{"formula": "monoclinic Na3SnSb3", "sg": "P2_1/c, monoclinic", "xc": "r2SCAN+rVV10", "theoretical bandgap [eV]": 0.4}
{"formula": "arsenolite (As4O6)", "sg": "Fd-3m", "case": "start: r²SCAN", "expt.": "band gap = 4.0 eV (senarmontite type)", "xc": "GW (G0W0@r2SCAN)", "theoretical bandgap [eV]": 6.6}
{"formula": "orthorhombic RuSi2", "sg": "Cmce, orthorhombic", "xc": "HSE06", "theoretical bandgap [eV]": 1.1}
{"formula": "triclinic La7Ta3W4O30", "sg": "P-1, triclinic", "xc": "HSE06", "theoretical bandgap [eV]": 5.0}